1. amorphous ternary oxide containing indium and gallium in a mole ratio of 1 to 2, 13 O atoms (those within 4 Å of the defect) at interstitial H (charge -1; as H on metal; nearest metals In at 1.8 Å, In at 1.9 Å, Ga at 2.6 Å, Ga at 3.0 Å and Ga at 3.1 Å): r2SCAN meta-GGA (remark: not checked against measurements; a learned potential made the glass; usually not the lowest form at this charge; includes a lasting rearrangement of the glass; without the cell's charged background, about 0.2 eV higher per unit of positive charge) mean initial-state ΔE_B(O 1s) relative to the same atoms with no defect -0.18 eV